DFT results

## Ga3AlNAs3 (P3m1)
r2SCAN results
Debye temperature from elastic constants: 325.9 K

## Sr2ZrO2S2 (I4/mmm)
LDA results
Debye temperature from elastic constants: 445.5 K
median of the optical transition energies: 6.168 eV

## Rb2Ag2HfSe4 (C222), on the lattice of Rb2Ag2HfS4
r2SCAN results
Debye temperature from elastic constants: 183.1 K

## In4AlP2Sb3 (Imm2)
PBEsol results
Debye temperature from elastic constants: 236.3 K

## Al7AsSb6 (I-4m2)
PBEsol results
Debye temperature from elastic constants: 291.7 K

## AgAuNiIn (P3m1)
PBEsol results
Debye temperature from elastic constants: 204.9 K

## Cs2MnCl4 (cesium tetrachloromanganate(II)) (I4/mmm)
PBEsol results
remark: not the ground state
Debye temperature from elastic constants: 167.6 K

## PbZn2O3 (Immm)
PBEsol results
Debye temperature from elastic constants: 339.3 K